With r²SCAN, we obtain for MoFeAs$_2$ in Pmc2$_1$, no. 26 an electrons per atom (filled shells, Mo 4d) of 5.5, a band centre from the Fermi level (filled shells, Mo 4d) of -2.88 eV, an electrons per atom (filled shells, Fe 3d) of 6.8, a band centre from the Fermi level (filled shells, Fe 3d) of -2.86 eV, an electrons per atom (filled shells, As 4s) of 1.6 and a band centre from the Fermi level (filled shells, As 4s) of -11.98 eV.
Calculations on Hg2BrF3 in C2/m with r2SCAN+rVV10 yield an electrons per atom (filled shells, Hg 5d) of 9.9, a band centre from the valence band top (filled shells, Hg 5d) of -4.36 eV, an electrons per atom (filled shells, Br 4p) of 5.4, a band centre from the valence band top (filled shells, Br 4p) of -1.50 eV, an electrons per atom (filled shells, F 2p) of 5.7 and a band centre from the valence band top (filled shells, F 2p) of -2.64 eV.
Calculations on LaIr$_3$AuB in P6/mmm, no. 191 with r²SCAN yield an electrons per atom (filled shells, Au 5d) of 9.5, a band centre from the Fermi level (filled shells, Au 5d) of -4.75 eV, an electrons per atom (filled shells, B 2p) of 2.5 and a band centre from the Fermi level (filled shells, B 2p) of -4.86 eV.
With r²SCAN, we obtain for Ba$_3$IrIn$_2$ in C2/c, no. 15 an electrons per atom (filled shells, In 5p) of 2.8 and a band centre from the Fermi level (filled shells, In 5p) of -1.62 eV.
With r2SCAN+rVV10, we obtain for C$_{10}$H$_{22}$O$_2$Sn in P-1, no. 2 an electrons per atom (filled shells, C 2p) of 2.9, a band centre from the valence band top (filled shells, C 2p) of -5.02 eV, an electrons per atom (filled shells, O 2p) of 4.7 and a band centre from the valence band top (filled shells, O 2p) of -3.89 eV.
Calculations on Y$_2$PdGe$_3$ in Fmmm, no. 69 with r²SCAN yield an electrons per atom (filled shells, Y 4d) of 2.0, a band centre from the Fermi level (filled shells, Y 4d) of -2.61 eV, an electrons per atom (filled shells, Pd 4d) of 9.3, a band centre from the Fermi level (filled shells, Pd 4d) of -3.87 eV, an electrons per atom (filled shells, Ge 4s) of 1.3 and a band centre from the Fermi level (filled shells, Ge 4s) of -9.49 eV.
With r²SCAN, we obtain for CaAu$_4$Al$_3$ in P4/mmm, no. 123 an electrons per atom (filled shells, Au 5d) of 9.6, a band centre from the Fermi level (filled shells, Au 5d) of -5.23 eV, an electrons per atom (filled shells, Al 3p) of 2.5 and a band centre from the Fermi level (filled shells, Al 3p) of -3.45 eV.
With r²SCAN, we obtain for Ti$_6$IrZn$_5$ in Cmmm, no. 65 an electrons per atom (filled shells, Ti 3d) of 3.1, a band centre from the Fermi level (filled shells, Ti 3d) of -1.87 eV, an electrons per atom (filled shells, Ir 5d) of 8.0, a band centre from the Fermi level (filled shells, Ir 5d) of -3.87 eV, an electrons per atom (filled shells, Zn 3d) of 9.9 and a band centre from the Fermi level (filled shells, Zn 3d) of -7.62 eV.
With r2SCAN+rVV10, we obtain for Sr$_4$PbSe$_5$ in I4/m, no. 87 an electrons per atom (filled shells, Pb 6s) of 2.0, a band centre from the valence band top (filled shells, Pb 6s) of -6.81 eV, an electrons per atom (filled shells, Pb 6p) of 1.7, an electrons per atom (filled shells, Se 4p) of 5.3 and a band centre from the valence band top (filled shells, Se 4p) of -1.49 eV.
With r²SCAN, we obtain for Sc$_4$Zr$_2$Ga$_3$N$_3$ in C2/c, no. 15 an electrons per atom (filled shells, Ga 4p) of 2.3, a band centre from the Fermi level (filled shells, Ga 4p) of -1.92 eV, an electrons per atom (filled shells, N 2p) of 4.1 and a band centre from the Fermi level (filled shells, N 2p) of -4.40 eV.
Calculations on K$_2$PtRh$_2$O$_6$ in C2/m, no. 12 with r²SCAN yield an electrons per atom (filled shells, O 2p) of 4.9 and a band centre from the valence band top (filled shells, O 2p) of -4.35 eV.
With r²SCAN, we obtain for AgZn$_2$InS$_4$ in I-42m, no. 121 an electrons per atom (filled shells, Ag 4d) of 9.8, a band centre from the valence band top (filled shells, Ag 4d) of -2.71 eV, an electrons per atom (filled shells, Zn 3d) of 10, a band centre from the valence band top (filled shells, Zn 3d) of -6.46 eV, an electrons per atom (filled shells, In 5s) of 0.9 and a band centre from the valence band top (filled shells, In 5s) of -6.86 eV.
Calculations on TlU$_2$Se$_6$ in Immm, no. 71 with r2SCAN+rVV10 yield an electrons per atom (filled shells, Tl 6s) of 1.9, a band centre from the Fermi level (filled shells, Tl 6s) of -4.84 eV, an electrons per atom (filled shells, Tl 6p) of 0.9, an electrons per atom (filled shells, U 6d) of 2.5, an electrons per atom (filled shells, U 5f) of 2.9 and a band centre from the Fermi level (filled shells, U 5f) of -0.95 eV.
With r2SCAN+rVV10, we obtain for Rb6Au3BrCl2 in C2/m an electrons per atom (filled shells, Cl 3p) of 5.8 and a band centre from the valence band top (filled shells, Cl 3p) of -2.02 eV.
Calculations on InZr4S8 in F-43m with r²SCAN yield an electrons per atom (filled shells, In 5s) of 1.1, a band centre from the Fermi level (filled shells, In 5s) of -7.36 eV, an electrons per atom (filled shells, In 5p) of 1.4, an electrons per atom (filled shells, Zr 4d) of 2.7, an electrons per atom (filled shells, S 3p) of 4.6 and a band centre from the Fermi level (filled shells, S 3p) of -4.21 eV.
With r²SCAN, we obtain for Sr$_2$PtGa$_4$Ge$_3$ in P-4m2, no. 115 an electrons per atom (filled shells, Pt 5d) of 9.1, a band centre from the Fermi level (filled shells, Pt 5d) of -3.21 eV, an electrons per atom (filled shells, Ga 4s) of 1.2, a band centre from the Fermi level (filled shells, Ga 4s) of -6.59 eV, an electrons per atom (filled shells, Ga 4p) of 2.2 and a band centre from the Fermi level (filled shells, Ga 4p) of -4.03 eV.
Calculations on Zr6TiIn in P4/mmm with r²SCAN yield an electrons per atom (filled shells, Zr 4d) of 3.1, a band centre from the Fermi level (filled shells, Zr 4d) of -1.40 eV, an electrons per atom (filled shells, Ti 3d) of 2.7, a band centre from the Fermi level (filled shells, Ti 3d) of -1.14 eV, an electrons per atom (filled shells, In 5s) of 1.1 and a band centre from the Fermi level (filled shells, In 5s) of -6.19 eV.
Calculations on C6H9BrINO in P21/c with r2SCAN+rVV10 yield an electrons per atom (filled shells, C 2p) of 2.8, a band centre from the valence band top (filled shells, C 2p) of -4.59 eV, an electrons per atom (filled shells, H 1s) of 0.5, a band centre from the valence band top (filled shells, H 1s) of -6.51 eV, an electrons per atom (filled shells, O 2p) of 5.0 and a band centre from the valence band top (filled shells, O 2p) of -4.46 eV.
With r²SCAN, we obtain for Mn2Au8Ga in C2/m an electrons per atom (filled shells, Ga 4p) of 2.4 and a band centre from the Fermi level (filled shells, Ga 4p) of -4.32 eV.
With r²SCAN, we obtain for Co$_6$GeB$_2$ in Immm, no. 71 an electrons per atom (filled shells, Co 3d) of 7.8, a band centre from the Fermi level (filled shells, Co 3d) of -2.54 eV, an electrons per atom (filled shells, Ge 4s) of 1.4, a band centre from the Fermi level (filled shells, Ge 4s) of -10.45 eV, an electrons per atom (filled shells, Ge 4p) of 3.1 and a band centre from the Fermi level (filled shells, Ge 4p) of -5.16 eV.
Calculations on LiSn(NH$_2$)$_3$ in P2$_1$/c, no. 14 with r2SCAN+rVV10 yield an electrons per atom (filled shells, Sn 5s) of 1.5, a band centre from the valence band top (filled shells, Sn 5s) of -4.71 eV, an electrons per atom (filled shells, Sn 5p) of 1.6, a band centre from the valence band top (filled shells, Sn 5p) of -1.90 eV, an electrons per atom (filled shells, N 2p) of 4.4 and a band centre from the valence band top (filled shells, N 2p) of -4.01 eV.
Calculations on Y$_4$SbPSe$_2$ in P2/m, no. 10 with r2SCAN+rVV10 yield an electrons per atom (filled shells, Y 4d) of 2.1, an electrons per atom (filled shells, Sb 5s) of 1.4, a band centre from the Fermi level (filled shells, Sb 5s) of -9.97 eV, an electrons per atom (filled shells, Sb 5p) of 3.9, a band centre from the Fermi level (filled shells, Sb 5p) of -2.97 eV and an electrons per atom (filled shells, P 3p) of 4.0.
Calculations on Pd3BiSb2 in Cmcm with r²SCAN yield an electrons per atom (filled shells, Pd 4d) of 9.3, a band centre from the Fermi level (filled shells, Pd 4d) of -3.43 eV, an electrons per atom (filled shells, Bi 6s) of 1.8, a band centre from the Fermi level (filled shells, Bi 6s) of -11.06 eV, an electrons per atom (filled shells, Bi 6p) of 3.1 and a band centre from the Fermi level (filled shells, Bi 6p) of -3.32 eV.
Calculations on C$_{11}$H$_{12}$O$_6$ in P-1, no. 2 with r2SCAN+rVV10 yield an electrons per atom (filled shells, C 2p) of 2.6, a band centre from the valence band top (filled shells, C 2p) of -5.40 eV, an electrons per atom (filled shells, H 1s) of 0.6, a band centre from the valence band top (filled shells, H 1s) of -5.76 eV, an electrons per atom (filled shells, O 2p) of 4.5 and a band centre from the valence band top (filled shells, O 2p) of -4.62 eV.
With r²SCAN, we obtain for Fe2 Ge2 U1 in #139 an electrons per atom (filled shells, Ge 4s) of 1.3, a band centre from the Fermi level (filled shells, Ge 4s) of -9.25 eV, an electrons per atom (filled shells, Ge 4p) of 3.0 and a band centre from the Fermi level (filled shells, Ge 4p) of -3.31 eV.
With r2SCAN+rVV10, we obtain for Rb$_2$PbO$_2$ in P-1, no. 2 an electrons per atom (filled shells, O 2p) of 5.1 and a band centre from the valence band top (filled shells, O 2p) of -1.45 eV.
Calculations on Y$_6$RuTe$_5$ in C2/m, no. 12 with r2SCAN+rVV10 yield an electrons per atom (filled shells, Te 5p) of 4.6 and a band centre from the Fermi level (filled shells, Te 5p) of -4.02 eV.
Calculations on Zr$_2$Au$_2$In in P4/mbm, no. 127 with r²SCAN yield an electrons per atom (filled shells, In 5p) of 2.5 and a band centre from the Fermi level (filled shells, In 5p) of -3.04 eV.
Calculations on La$_4$Sb$_2$PSe in P2/m, no. 10 with r2SCAN+rVV10 yield an electrons per atom (filled shells, La 5d) of 2.0, an electrons per atom (filled shells, La 4f) of 0.2, a band centre from the Fermi level (filled shells, La 4f) of -1.98 eV, an electrons per atom (filled shells, Sb 5s) of 1.5, a band centre from the Fermi level (filled shells, Sb 5s) of -8.96 eV and an electrons per atom (filled shells, Sb 5p) of 3.7.
Calculations on V$_2$O$_3$ in C2/c, no. 15 with r2SCAN+U yield an electrons per atom (filled shells, V 3d) of 3.1, a band centre from the valence band top (filled shells, V 3d) of -2.47 eV, an electrons per atom (filled shells, O 2p) of 5.0 and a band centre from the valence band top (filled shells, O 2p) of -4.62 eV.
With r²SCAN, we obtain for Ba$_2$AgF$_6$ in Cmce, no. 64 an electrons per atom (filled shells, Ag 4d) of 9.3, a band centre from the valence band top (filled shells, Ag 4d) of -2.72 eV, an electrons per atom (filled shells, Ba 5p) of 5.9, a band centre from the valence band top (filled shells, Ba 5p) of -10.31 eV, an electrons per atom (filled shells, F 2p) of 5.8 and a band centre from the valence band top (filled shells, F 2p) of -2.96 eV.
With r2SCAN+U, we obtain for Sr$_2$CuO$_2$(CO$_3$) in I4/m, no. 87 an electrons per atom (filled shells, Cu 3d) of 9.2, a band centre from the valence band top (filled shells, Cu 3d) of -3.70 eV, an electrons per atom (filled shells, C 2p) of 1.4, a band centre from the valence band top (filled shells, C 2p) of -7.39 eV, an electrons per atom (filled shells, O 2p) of 5.0 and a band centre from the valence band top (filled shells, O 2p) of -3.54 eV.